{"compound": "Sn13Ge4", "space_group": "Fd-3m", "method": "HSE06 hybrid DFT", "calculated minimum vertical gap between the valence and conduction bands [eV]": 0.90, "calculated SOC-corrected band gap [eV]": 0.86}
{"compound": "SrHf2O5", "space_group": "Amm2", "method": "HSE06 hybrid DFT", "calculated minimum vertical gap between the valence and conduction bands [eV]": 5.65}
{"compound": "Ca2ZnAs2", "space_group": "Cmc2_1", "method": "HSE06 hybrid DFT", "calculated minimum vertical gap between the valence and conduction bands [eV]": 1.67, "calculated SOC-corrected band gap [eV]": 1.44}
{"compound": "Cs2RbCuF6", "space_group": "Fm-3m", "method": "r²SCAN+U", "calculated minimum vertical gap between the valence and conduction bands [eV]": 2.73}
{"compound": "wurtzite-derived BeSiN2", "method": "HSE06 hybrid DFT", "calculated minimum vertical gap between the valence and conduction bands [eV]": 6.66, "density [g/cc]": 3.26, "energy relative to the most stable decomposition products [meV atom⁻¹]": -140, "measured": "density 3.24 g/cm³ (298 K, X-ray)"}
{"compound": "PbMgO3", "space_group": "R3c", "method": "HSE06 hybrid DFT", "calculated minimum vertical gap between the valence and conduction bands [eV]": 2.10}
{"compound": "B3AsP2", "space_group": "Cmc2_1", "method": "HSE06 hybrid DFT", "calculated minimum vertical gap between the valence and conduction bands [eV]": 1.80, "calculated SOC-corrected band gap [eV]": 1.77}
{"compound": "YBi2O4Cl", "space_group": "P4/mmm", "method": "r²SCAN+U", "calculated minimum vertical gap between the valence and conduction bands [eV]": 2.16}
{"compound": "Na6O(CO3)2", "space_group": "R-3", "method": "r2SCAN meta-GGA", "calculated minimum vertical gap between the valence and conduction bands [eV]": 2.48}
{"compound": "cubic Ca2Sn", "space_group": "Fm-3m", "method": "HSE06 hybrid DFT", "calculated minimum vertical gap between the valence and conduction bands [eV]": 1.20, "calculated SOC-corrected band gap [eV]": 0.93, "measured": "Ca2Sn (PbCl2 type, Pnma): band gap 0.9 eV; Ca2Sn (Pnma): band gap 0.9 eV (298 K)"}
{"compound": "Cd5ZnO6", "space_group": "C2/m", "method": "HSE06 hybrid DFT", "calculated minimum vertical gap between the valence and conduction bands [eV]": 1.08, "density [g/cc]": 8.02, "energy relative to the most stable decomposition products [meV atom⁻¹]": 48}
{"compound": "BaSrZrNbO6", "space_group": "R-3", "method": "HSE06 hybrid DFT", "calculated minimum vertical gap between the valence and conduction bands [eV]": 2.32}
{"compound": "Rb2SiO3", "space_group": "Cmcm", "method": "HSE06 hybrid DFT", "calculated minimum vertical gap between the valence and conduction bands [eV]": 5.17, "density [g/cc]": 3.67, "energy relative to the most stable decomposition products [meV atom⁻¹]": 30}
{"compound": "CdBeS2", "space_group": "Pna2_1", "method": "r²SCAN+rVV10", "calculated minimum vertical gap between the valence and conduction bands [eV]": 3.03}
{"compound": "gamma-InSe", "space_group": "R3m", "method": "HSE06 hybrid DFT", "calculated minimum vertical gap between the valence and conduction bands [eV]": 1.15, "measured": "smallest direct gap 1.35 eV (rhombohedral)"}
{"compound": "Rh3InSnS2", "space_group": "R-3m", "system": "no spin", "method": "HSE06 hybrid DFT", "calculated minimum vertical gap between the valence and conduction bands [eV]": 0.52, "density [g/cc]": 8.19}